[G0W0@r²SCAN] V5PS3 (Cm, no. 8), start: r²SCAN: hot-electron lifetime at 2 eV (G0W0) = 4.6 fs, single-shot GW inelastic MFP of excited electrons at 2 eV = 0.5 nm, inelastic lifetime τ of 2 eV holes in the G0W0 approximation = 4.8 fs, G0W0 hole inelastic mean free path at 2 eV = 0.8 nm, single-shot GW inelastic MFP of excited electrons at 5 eV = 0.4 nm
[G0W0@r²SCAN] AuHgCd2 (I4/mmm): hot-electron lifetime at 2 eV (G0W0) = 16.7 fs, single-shot GW inelastic MFP of excited electrons at 2 eV = 22.9 nm, single-shot GW inelastic MFP of excited electrons at 5 eV = 5.0 nm, inelastic lifetime τ of 2 eV holes in the G0W0 approximation = 10.9 fs, G0W0 hole inelastic mean free path at 2 eV = 14.1 nm
[G0W0@r²SCAN] PbTaS3 (Pnma, no. 62), start: r²SCAN: hot-electron lifetime at 2 eV (G0W0) = 2.7 fs, single-shot GW inelastic MFP of excited electrons at 2 eV = 0.5 nm, inelastic lifetime τ of 2 eV holes in the G0W0 approximation = 7.7 fs, G0W0 hole inelastic mean free path at 2 eV = 2.2 nm, single-shot GW inelastic MFP of excited electrons at 5 eV = 0.5 nm
[G0W0@r²SCAN] ScHfC2 (R-3m, no. 166): hot-electron lifetime at 2 eV (G0W0) = 8.3 fs, single-shot GW inelastic MFP of excited electrons at 2 eV = 7.6 nm, single-shot GW inelastic MFP of excited electrons at 5 eV = 2.0 nm, inelastic lifetime τ of 2 eV holes in the G0W0 approximation = 2.4 fs, G0W0 hole inelastic mean free path at 2 eV = 0.6 nm
[G0W0@r²SCAN] ScCoSb (F-43m, no. 216): hot-electron lifetime at 2 eV (G0W0) = 6.3 fs, single-shot GW inelastic MFP of excited electrons at 2 eV = 2.0 nm, single-shot GW inelastic MFP of excited electrons at 5 eV = 1.1 nm, inelastic lifetime τ of 2 eV holes in the G0W0 approximation = 1.4 fs, G0W0 hole inelastic mean free path at 2 eV = 0.1 nm
[G0W0@r²SCAN] Sc5Cu12Al12 (I-43m, no. 217), start: r²SCAN: hot-electron lifetime at 2 eV (G0W0) = 6.3 fs, single-shot GW inelastic MFP of excited electrons at 2 eV = 1.2 nm, inelastic lifetime τ of 2 eV holes in the G0W0 approximation = 8.0 fs, G0W0 hole inelastic mean free path at 2 eV = 1.8 nm, single-shot GW inelastic MFP of excited electrons at 5 eV = 0.3 nm
[G0W0@r²SCAN] TiNiPt2 (P4/mmm, no. 123): hot-electron lifetime at 2 eV (G0W0) = 3.1 fs, single-shot GW inelastic MFP of excited electrons at 2 eV = 1.6 nm, single-shot GW inelastic MFP of excited electrons at 5 eV = 1.1 nm, inelastic lifetime τ of 2 eV holes in the G0W0 approximation = 6.6 fs, G0W0 hole inelastic mean free path at 2 eV = 1.7 nm
[G0W0@r²SCAN] CdTe3 (Im-3m, no. 229), start: r²SCAN: hot-electron lifetime at 2 eV (G0W0) = 6.1 fs, single-shot GW inelastic MFP of excited electrons at 2 eV = 6.2 nm, single-shot GW inelastic MFP of excited electrons at 5 eV = 3.0 nm